Q: What does r²SCAN+rVV10 give for the etch step (*Si)(*SiH)SiBr2 → the surface without it + SiBr2(g) (SiBr2 leaving; once the site has reacted with 1 HBr) on Si(110), with one H on each top Si atom (1.25 nm² cell) (remark: not checked against measurements)?
A: The reaction energy with the products still on the surface, before desorption is 0.74 eV.

Task: estimate the LAK on r²SCAN geometries result for an In atom (bonded to 5 O; 3.78 Å from the defect) at interstitial H (charge -1; as a hydroxyl; nearest metals Zn at 2.5 Å, Ga at 2.5 Å, Zn at 2.5 Å, Ga at 2.7 Å and Zn at 3.0 Å) in amorphous In-Ga-Zn oxide (In:Ga:Zn = 1:3:6) (remark: such values missed their lab check, which had only other elements; a learned potential made the glass; metals trap two of the electrons, and in HSE06 such forms are almost never as stable as charge +1; includes a lasting rearrangement of the glass).
Answer: ¹¹⁵In quadrupolar coupling constant C_Q -310 MHz

Q: What does HSE06 on r²SCAN geometries give for an H atom (neighbours Zn at 1.76 Å (which has 3 O), Zn at 1.80 Å (3 O), Ga at 2.15 Å (5 O); nearest O at 2.70 and 2.73 Å) at an O vacancy holding two H (charge +2; as one H on metal and a hydroxyl; the missing O was bonded to 1 Ga and 3 Zn; nearest metals Zn at 1.8 Å, Zn at 1.9 Å, Ga at 2.2 Å, Zn at 2.9 Å and Ga at 3.3 Å) in a-InGaZnO (In:Ga:Zn = 1:3:2) (remark: such values missed their lab check, which had only other elements; a learned potential made the glass)?
A: The NQCC C_Q for ²H is -0.039 MHz and the η (EFG) is 0.20.

Q: What does RPBE on r²SCAN geometries give for Sn diffusion via vacancies in niobium trialuminide [I4/mmm, tetragonal] (on Al's site, paired with a vacancy of Al) (remark: the same calculation in r2SCAN missed its lab check)?
A: The activation energy of diffusion at a fixed vacancy concentration is 0.56 eV.